When tetragonal Mg$_{2}$AgAlSe$_{4}$ (I$\bar{4}$2m, no. 121) ((001)-plane biaxial strain: +0.8%) is calculated with DFT-LDA, the energy relative to the unstrained cell is 0.471 meV/atom and the mean in-plane stress, positive in tension is 0.397 GPa.

We ran r2SCAN meta-GGA on tetragonal SrZnSn$_{3}$ (I4mm, no. 107) and found that its bulk modulus is 48 GPa.

We ran LDA (VWN) on orthorhombic Ir$_{2}$Rh (Immm, no. 71) and found that its density of states within about 0.2 eV of the Fermi level is 0.986 states/eV per atom and its mean Fermi velocity is 5.551 10⁵ m/s.

We ran r2SCAN+rVV10 on trigonal Ti$_{2}$Sn$_{2}$PtS$_{10}$ (P$\bar{3}$m1, no. 164) and found that its lowest optical phonon at the zone centre (negative if imaginary) is 15.54 cm⁻¹.